Calculated properties

Crystal  Space group  Case  Theory  Remark  Result  expt.
MgP2  Cmce  Pb substituting for P (3-fold site), 1 in 48  MS1  doubtful  calculated largest energy gap near the Fermi level 0.308 eV  -
ordered Cd<sub>0.125</sub>Hg<sub>0.25</sub>Zn<sub>0.625</sub>S  No. 156  S-site Sb (Sb<sub>S</sub>) (site 5 of 8), 1/24 substitution  HSE06  -  calculated largest energy gap near the Fermi level 0.972 eV; calculated gap between the highest occupied and lowest unoccupied levels 0.000 eV  -
AlPSiS  -  sheet  HSE06  -  calculated largest energy gap near the Fermi level 2.647 eV; calculated gap between the highest occupied and lowest unoccupied levels 2.647 eV  -
YGaF<sub>6</sub>  No. 225  -  HSE06  -  calculated largest energy gap near the Fermi level 8.996 eV; calculated gap between the highest occupied and lowest unoccupied levels 8.996 eV  -
KSr<sub>2</sub>InBr<sub>6</sub>  No. 146  -  HISS  -  calculated largest energy gap near the Fermi level 4.531 eV; calculated gap between the highest occupied and lowest unoccupied levels 4.531 eV  -
CaGeO<sub>3</sub> wollastonite  No. 2  Ge-site Cd (Cd<sub>Ge</sub>) (site 2 of 3), 1/6 substitution  r2SCAN+rVV10  -  calculated largest energy gap near the Fermi level 2.262 eV; calculated gap between the highest occupied and lowest unoccupied levels 0.769 eV  -
Hf<sub>2</sub>ZrSn<sub>2</sub>Se<sub>10</sub>  No. 164  Se-site P (P<sub>Se</sub>) (site 5 of 5), 1/30 substitution  HSE06+D3(BJ)  -  calculated largest energy gap near the Fermi level 0.643 eV; calculated gap between the highest occupied and lowest unoccupied levels 0.000 eV  -
M-type LuTaO4  C2/c  -  HSE06  -  calculated largest energy gap near the Fermi level 5.743 eV; calculated gap between the highest occupied and lowest unoccupied levels 5.743 eV  -
GaAlS3  -  sheet  mTASK  -  calculated largest energy gap near the Fermi level 4.356 eV; calculated gap between the highest occupied and lowest unoccupied levels 4.356 eV  -
CsAuC<sub>2</sub>  No. 123  C-site B (B<sub>C</sub>), 1/32 substitution  PBEsol  -  calculated largest energy gap near the Fermi level 1.244 eV; calculated gap between the highest occupied and lowest unoccupied levels 0.000 eV  -
Mg2Cd3STe4  Cm  Be substituting for Mg, 1 in 6  SOGGA  -  calculated largest energy gap near the Fermi level 0.858 eV; calculated gap between the highest occupied and lowest unoccupied levels 0.858 eV  -
RbCrCl<sub>3</sub>  No. 15  neutral interstitial H atom (H<sub>i</sub>), supercell of 40 atoms  RS-DDH  not the ground state  calculated largest energy gap near the Fermi level 3.858 eV; calculated gap between the highest occupied and lowest unoccupied levels 3.858 eV; net magnetic moment of the simulation cell (spin only) 31 μB; maximum spin magnetic moment on a single atom 3.598 μB  -
ordered Cd<sub>0.625</sub>Hg<sub>0.375</sub>Te  No. 42  Hg-site Tl (Tl<sub>Hg</sub>) (site 1 of 2), 1/6 substitution  HSE06  -  calculated largest energy gap near the Fermi level 0.419 eV; calculated gap between the highest occupied and lowest unoccupied levels 0.000 eV  -
Au<sub>3</sub>NbTe<sub>4</sub>  No. 215  Au-site Cd (Cd<sub>Au</sub>), 1/12 substitution  B3LYP  doubtful  calculated largest energy gap near the Fermi level 0.861 eV; calculated gap between the highest occupied and lowest unoccupied levels 0.861 eV  -
In<sub>6</sub>AlP<sub>2</sub>As<sub>5</sub>  No. 8  -  HSE06  -  calculated largest energy gap near the Fermi level 0.814 eV; calculated gap between the highest occupied and lowest unoccupied levels 0.814 eV  -
CdSnP<sub>2</sub> chalcopyrite  -  -  HSE06  -  calculated largest energy gap near the Fermi level 1.165 eV; calculated gap between the highest occupied and lowest unoccupied levels 1.165 eV  band gap 1.16 eV (chalcopyrite)